Computed values

1. ZnAuRbS₂ (Cmme), neutral Rb vacancy, 30-atom cell, chemical potentials of the pure elements: LDA (remark: doubtful: it includes the strain energy of another functional's geometry) defect formation enthalpy ΔH_f 3.5 eV
2. Sc₂La₃Ge₃ (P6₃/mcm), neutral N interstitial, 32-atom cell, chemical potentials of the pure elements: rev-vdW-DF2 (remark: doubtful: it includes the strain energy of another functional's geometry) defect formation enthalpy ΔH_f -3.2 eV
3. AlSc₃O (Pm3̄m), neutral Al antisite on the Sc site, 40-atom cell, chemical potentials of the pure elements: vdW-DF2 (remark: doubtful: it includes the strain energy of another functional's geometry) defect formation enthalpy ΔH_f 1.6 eV
4. PdTe₂O₅ (C2/c), neutral native O interstitial, 32-atom cell, chemical potentials of the pure elements: PBEsol (remark: doubtful: it relaxed to a cell whose proportions differ from the given one's by over 8%) defect formation enthalpy ΔH_f 0.6 eV
5. Al₄Cu₂AgIr (P3m1), neutral Al antisite on the Cu site (13-fold site), 32-atom cell, chemical potentials of the pure elements: LDA (remark: doubtful: it includes the strain energy of another functional's geometry) defect formation enthalpy ΔH_f 0.2 eV
6. MoLa₂MgO₆ (R3̄), neutral Mg antisite on the La site, 30-atom cell, chemical potentials of the pure elements: r2SCAN defect formation enthalpy ΔH_f 3.0 eV
7. SrRh6GeAs3 (P-6m2), neutral Sr interstitial, 33-atom cell, from the pure elements: r2SCAN (remark: doubtful: a reported test of magnetic order or of stability may not show what is said of it) defect formation enthalpy ΔH_f 6.9 eV
8. Mg3Sc4Hf (P4/mmm), neutral Sc vacancy (next to 8 Mg and 4 Sc), 32-atom cell, from the pure elements: r2SCAN defect formation enthalpy ΔH_f 1.6 eV
9. Zn₂CdMg₂Se₅ (P1), neutral Se vacancy (next to 4 Mg), 30-atom cell, chemical potentials of the pure elements: r2SCAN defect formation enthalpy ΔH_f 4.5 eV
10. ZnV₄C₂S (P6̄m2), neutral C antisite on the S site, 32-atom cell, chemical potentials of the pure elements: MACE-MPA-0 (machine-learned potential) defect formation enthalpy ΔH_f 1.5 eV
11. InAuTi₄N₂ (P6̄m2), neutral Au vacancy, 32-atom cell, chemical potentials of the pure elements: r2SCAN defect formation enthalpy ΔH_f 2.2 eV
12. CuZnBi (F-43m), neutral Zn-on-Bi antisite, 24-atom cell, from the pure elements: HSE06 (remark: doubtful: it includes the strain energy of another functional's geometry) defect formation enthalpy ΔH_f 0.3 eV
13. CsCl-type PdSc, neutral Sc vacancy, 32-atom host supercell, Sc-rich regime: MACE-MPA-0 (machine-learned potential) defect formation enthalpy ΔH_f 2.2 eV
14. PbCdK₂O₄ (P2/m), neutral K vacancy (site 2 of 2), 32-atom cell, chemical potentials of the pure elements: r²SCAN+rVV10 (remark: doubtful: it includes the strain energy of another functional's geometry) defect formation enthalpy ΔH_f 3.7 eV
15. In₂B₃N₅ (Cm), neutral N vacancy (site 4 of 5), 30-atom cell, chemical potentials of the pure elements: r2SCAN defect formation enthalpy ΔH_f 0.9 eV
16. ordered ZnS₀.₆Te₀.₄ (Cm), neutral Te vacancy (site 2 of 2), 30-atom cell, chemical potentials of the pure elements: GAM (remark: doubtful: it includes the strain energy of another functional's geometry) defect formation enthalpy ΔH_f 1.4 eV